We ran r2SCAN+rVV10 on an N atom (bonded to 2 C and Zr, and to Si of the surface; one of 2 alike) of intact adsorbed Zr(NMe2)4 on bare NiSi(010), in the setting Pnma, whose b is the shortest axis (coverage 0.44 per nm²) (remark: the thin slab distorts; the surface is metastable, as it has a lower form; partly dissociated, with a bond stretched by over 18%) and found that its shortest N–C bond is 1.47 Å, its longest N–C bond length is 1.48 Å, its bond length d(N-Zr) is 2.44 Å, its length of the N-Si bond to the substrate is 1.84 Å and its perpendicular height above the outermost heavy atom of the adsorbate-free substrate is 1.9 Å.
When an N atom (in C6H16NSi; bonded to 2 C and Si, and to Cu of the surface) of reacted SiH3(NiPr2) (split into C6H16NSi (on Cu and O) and H (on Cu)) on bare (111) face of Cu2O (adsorbed at an areal density of 0.81/nm²) is calculated with r2SCAN+rVV10 (remark: another termination may be more stable; the surface is metastable, as it has a lower form; includes a rearrangement of the slab; other products may be lower), the shortest N–C bond is 1.52 Å, the longest N–C bond length is 1.53 Å, the bond length d(N-Si) is 1.80 Å, the length of the N-Cu bond to the substrate is 1.99 Å and the perpendicular height above the outermost heavy atom of the adsorbate-free substrate is 1.6 Å.
We ran r2SCAN+rVV10 on an N atom (in C8H24N4Ta; bonded to 2 C and Ta, and to Ge of the surface) of the adsorbed product of the step Ta(NMe2)5 → Ta(NMe2)4* + NMe2* on clean Ge(100)-p(2×2) surface with asymmetric dimers (adsorbed at an areal density of 0.78/nm²) (remark: the product may have lower forms) and found that its shortest N–C bond is 1.47 Å, its longest N–C bond length is 1.48 Å, its bond length d(N-Ta) is 2.14 Å, its length of the N-Ge bond to the substrate is 2.11 Å and its perpendicular height above the outermost heavy atom of the adsorbate-free substrate is 1.3 Å.